monoclinic hafnium oxide, Mn incorporated on the Hf sublattice (Mn$_{\mathrm{Hf}}$), charge +2, spin 5/2, about C1 symmetry, nucleus: O with 1 Mn at 1.88 Å and 3 Hf at 2.18 to 2.31 Å, 1.88 Å from the atom with the most spin by HSE06 => isotropic ¹⁷O HFCC 1.84 MHz, A$_{dip}$(¹⁷O) (A∥ = A$_{iso}$ + 2A_dip) 2.68 MHz, ¹⁷O quadrupole coupling constant -4.87 MHz, electric field gradient asymmetry parameter 0.17, spin density integrated over the atom's Voronoi cell -0.024 electrons, integrated s spin density inside the atomic PAW sphere -0.002 electrons
an isolated pair of neutral Br and Cd atoms, lowest electronic state found by scalar-relativistic r2SCAN => energy separation of the two lowest-lying electronic configurations found at an internuclear distance of 0.3 Å 0.28 eV, energy separation of the two lowest-lying electronic configurations found at an internuclear distance of 0.4 Å 0.22 eV, energy separation of the two lowest-lying electronic configurations found at an internuclear distance of 0.45 Å 0.01 eV, energy separation of the two lowest-lying electronic configurations found at an internuclear distance of 0.5 Å 0.10 eV, energy separation of the two lowest-lying electronic configurations found at an internuclear distance of 0.6 Å 0.66 eV
SiH$_2$I$_2$ adsorbed on C49 TiSi$_2$(021) with Si termination (a < c < b setting) by optB88-vdW//rev-vdW-DF2 (remark: the same calculation in rev-vdW-DF2 missed its lab check) => E$_{ads}$ (negative if bound) -0.59 eV, ΔE$_f$ (vs. HI(g), SiH$_4$(g), H$_2$(g)) -1.96 eV
gas-phase reaction FeI → Fe + I by a collision-limit estimate on ωB97M-V//PBE0-D3(BJ) (remark: not checked against measurements; unsure, as CCSD(T) disagrees; a ground state's spin is unsure) => log10 of an upper bound on the high-pressure rate constant in s⁻¹ at 200 °C -8.6, log10 of an upper bound on the high-pressure rate constant in s⁻¹ at 300 °C -4.5, log10 of an upper bound on the high-pressure rate constant in s⁻¹ at 400 °C -1.7
ligand dissociation step Ir(acac)2* → Ir(acac)* + acac* over Ir(111), acac: acetylacetonate by rev-vdW-DF2 (remark: this method missed its lab check; the barrier may be too low, as DFT didn't follow the whole path; DFT didn't follow the whole path; the saddle is mainly another motion than the bond's breaking) => forward barrier E$_a$,fwd, referenced to the adsorbed reactant 0.94 eV
HfSiO$_4$ (hafnium silicate) [I4$_1$/amd, no. 141], N–N complex (N$_{\mathrm{O}}$–N$_{\mathrm{O}}$), defect charge of 0 by r²SCAN (remark: such values missed their lab check, which had only other elements; the frozen core may make Hf's shifts 10 to 20% too large) => initial-state chemical shift of the hafnium 4f binding energy for one atom 2.0 Å from the centre of the defect, referenced to the perfect lattice -0.83 eV, initial-state chemical shift of the hafnium 4f binding energy for one atom 2.7 Å from the centre of the defect, referenced to the perfect lattice -0.10 eV, initial-state chemical shift of the hafnium 4f binding energy for one atom 5.7 Å from the centre of the defect, referenced to the perfect lattice 0.34 eV
dissociative attachment process e + SiF$_2$(OH) → F⁻ + SiF(OH) in the gas phase by ωB97M-V//ωB97X-D3(BJ) (remark: not checked against measurements) => thermochemical reaction threshold ΔE(0 K) 0.97 eV
4H-silicon carbide, Pt incorporated on the Si sublattice (Pt$_{\mathrm{Si}}$), 2b site, CN = 4 (C), d$_{avg}$ = 1.89 Å by HSE06 => PL FWHM (300 K, hole capture, initial charge -1) 0.39 eV
amorphous In-Ga-Zn oxide (In:Ga:Zn = 4:2:3), H atom (of a hydroxyl; nearest O at 0.993 and 1.68 Å; its O has Zn at 2.02 Å (which has 4 O), Zn at 2.05 Å (4 O), In at 2.30 Å (6 O)) at interstitial H (charge +1; as a hydroxyl; nearest metals Zn at 2.3 Å, Zn at 2.4 Å, In at 2.7 Å, In at 2.8 Å and Ga at 2.9 Å) by HSE06 on r2SCAN geometries (remark: such values missed their lab check, which had only other elements; a learned potential made the glass; the structure isn't a minimum in HSE06; includes a lasting rearrangement of the glass) => NQCC C_Q for ²H 0.209 MHz, quadrupolar asymmetry parameter η$_Q$ 0.05
octafluorocyclobutane adsorbed on bare Co(0001), coverage 1.19 per nm², intact by r2SCAN+rVV10 => surface deformation energy 0.00 eV, ΔE$_{def}$ of the adsorbate 0.01 eV, adsorbate-slab interaction energy, excluding deformation energies -0.41 eV, E$_{ads}$,nl (nonlocal dispersion part of the adsorption energy) -0.34 eV
O vacancy near the amorphous HfO$_2$/amorphous InGa$_3$Zn$_2$O$_8$ interface, d = 2.5 Å from interface 1 into a-InGa$_3$Zn$_2$O$_8$, first shell 2 Ga / 1 In, E$_F$ = E$_V$ (a-InGa$_3$Zn$_2$O$_8$), μ ref. O$_2$ molecule by r²SCAN (remark: one site in one model; not checked against measurements) => formation energy of the defect with charge q = 0 3.33 eV
gas-phase ion-pair formation e⁻ + Ir(EtCp)(CO)2 → Ir(CO)2⁻ + EtCp⁺ + e⁻ by B2GP-PLYP-D3(BJ)//ωB97X-D3(BJ) (remark: not checked against measurements; a ground state's spin is unsure) => thermochemical reaction threshold ΔE(0 K) 9.88 eV